Calculated properties

Formula, Space group, Functional, Remark, Net moment [μB/atom]
SiO2, Ama2, GGA-PBE, -, 0.00
stannite Cu2GeTe4Zn, -, r²SCAN, -, 0.00
yttrium iron iodide (YFeI), P-3m1, r²SCAN, the magnetic order is undecided, 0.39
barium nickel fluoride (BaNi2F6), P-31m, r²SCAN+rVV10, -, 0.44